Calculated properties

GFN1-xTB (tight binding) predicts that wurtzite GaAs (P6_3mc) has an elastic constant C44 of 22.59 GPa, a polycrystalline Poisson's ratio ν (Hill average) of 0.274, a Vickers hardness H_V from an empirical formula of 4.365 GPa, a polycrystalline longitudinal sound velocity of 4.316 km s⁻¹, a transverse acoustic velocity v_T in polycrystalline form of 2.408 km s⁻¹ and a Debye temperature from elastic wave velocities of 276.4 K. Measurements on GaAs (F-43m) find a Poisson's ratio of 0.25, a microindentation hardness of 721 kgf/mm², a longitudinal speed of sound of 5.2 km/s (293 K), a transverse speed of sound of 3.35 km/s (300 K) and a Debye temperature of 360 K (effective value at 300 K).
PET-OMAD-S (machine-learned potential) gives Pt2Cu3Au3 (P2/c) (2 + 2 superlattice) a cell volume per atom of 14.5 Å3/atom.
LDA gives a sheet of NiO2 a theoretical smallest valence-to-conduction band gap at the same k-point of 1.563 eV.
GGA-PBEsol gives the scandium selenide ScSe2 (P4/nmm) an E_f of -1.36 eV/atom.